First-principles data

We ran PBEsol on rescaled r2SCAN geometries on S at a vacancy trap on the Nb sublattice of niobium trialuminide (space group I4/mmm) (remark: not checked against measurements) and found that its base-10 logarithm of the number of vacancies per host atom needed to bind half of the sulfur atoms at 100 °C is -55.2, its base-10 logarithm of the number of vacancies per host atom needed to bind half of the sulfur atoms at 400 °C is -31.0 and its base-10 logarithm of the number of vacancies per host atom needed to bind half of the sulfur atoms at 800 °C is -19.7.
When S at a vacancy trap on the C sublattice of dimolybdenum carbide (space group Pbcn) is calculated with r2SCAN+rVV10 on rescaled r2SCAN geometries (remark: not checked against measurements; the lowest interstitial has a host atom off its site, which may take a high barrier to reach; in the undisturbed crystal it would dissolve less, bind to vacancies more strongly and perhaps move faster), the base-10 logarithm of the number of vacancies per host atom needed to bind half of the sulfur atoms at 100 °C is -27.6, the base-10 logarithm of the number of vacancies per host atom needed to bind half of the sulfur atoms at 400 °C is -15.2 and the base-10 logarithm of the number of vacancies per host atom needed to bind half of the sulfur atoms at 800 °C is -9.4.